Calculated properties

Ga-doped (10^19.45 cm⁻³) SiGe with x_Ge = 10% and a growth temperature of 425 °C by r2SCAN (remark: an upper limit) → log10 of the compensating charge concentration in cm⁻³ 12
WSe2:Nb (N_Nb = 10^20.7 cm⁻³, T_growth = 1100 °C, anion share = 0.5) by HSE06 defect energies with mass action (remark: an upper limit) → log10 of the compensating charge concentration in cm⁻³ 12
In-doped (10^20.37 cm⁻³) GeSi with x_Si = 25% and a growth temperature of 425 °C by HSE (25% exact exchange in Si, 33% in Ge) defect energies with mass action (remark: an upper limit) → log10 of the compensating charge concentration in cm⁻³ 12
CuGaO2 with 5% CuAlO2, doped with 10^17.7 cm⁻³ Ca, grown at 650 °C with anion share 0.5 and copper share 0.6 and 10^0 bar of hydrogen, annealed at 500 °C by r2SCAN (remark: hydrogen from H2 or its compound with the anion, whichever gives it the lower chemical potential; an upper limit) → log10 of the compensating charge concentration in cm⁻³ 12
ZnTe:P (N_P = 10^16.65 cm⁻³, T_growth = 800 °C, anion share = 0.2) by r2SCAN (remark: an upper limit) → log10 of the compensating charge concentration in cm⁻³ 12
Ga-doped Ge (10^20.07 cm⁻³) grown at 700 °C by r2SCAN (remark: an upper limit) → log10 of the compensating charge concentration in cm⁻³ 12
CuGaS2–38% CuAlS2 solid solution with 10^15 cm⁻³ Zn doping, grown at 740 °C (Cu share 1, anion share 1) by HSE (33% exact exchange) defect energies with mass action → log10 of the compensating charge concentration in cm⁻³ 16.3, dopant chemical potential relative to saturation -1.06 eV
Ga-doped (10^19.5 cm⁻³) SiGe with x_Ge = 14% and a growth temperature of 800 °C by HSE (25% exact exchange in Si, 33% in Ge) defect energies with mass action (remark: an upper limit) → log10 of the compensating charge concentration in cm⁻³ 12